Q: What does HSE12s give for the (10-11) surface of Ag2Cu2In (space group R-3m) (10.0 Å film)?
A: The near-Fermi-level density of states (DOS, window half-width ≈ 0.2 eV) is 0.246 states/eV per atom.

Task: estimate the rev-vdW-DF2 result for a two-dimensional (2D) nanosheet of In2SSeTe (space group Cm) (2 monolayers).
Answer: near-Fermi-level density of states (DOS, window half-width ≈ 0.2 eV) 0.151 states/eV per atom

Task: estimate the r2SCAN+SOC result for the SrLa5Au6 (010) surface (space group Cmmm) (7.9 Å thick).
Answer: near-Fermi-level density of states (DOS, window half-width ≈ 0.2 eV) 0.854 states/eV per atom

Q: What does PBEsol give for the Au3Cu (11-20) surface (space group R-3m) (4.3 Å thick)?
A: The near-Fermi-level density of states (DOS, window half-width ≈ 0.2 eV) is 0.310 states/eV per atom.

Task: estimate the r2SCAN result for the MgCu6Zn6 (10-11) surface (space group P6/mmm) (3.8 Å thick).
Answer: near-Fermi-level density of states (DOS, window half-width ≈ 0.2 eV) 0.328 states/eV per atom

Q: What does MS-PBEl give for the (100) surface of Zr2TaGe2 (space group P4/mbm) (6.9 Å film)?
A: The near-Fermi-level density of states (DOS, window half-width ≈ 0.2 eV) is 0.999 states/eV per atom.

Q: What does SCAN+rVV10 give for V4MoIr5 (space group P4/mmm)?
A: The near-Fermi-level density of states (DOS, window half-width ≈ 0.2 eV) is 0.941 states/eV per atom.

Q: What does rev-vdW-DF2 give for the HfCu2Al (10-10) surface (space group P6_3/mmc) (10.8 Å thick)?
A: The near-Fermi-level density of states (DOS, window half-width ≈ 0.2 eV) is 0.518 states/eV per atom.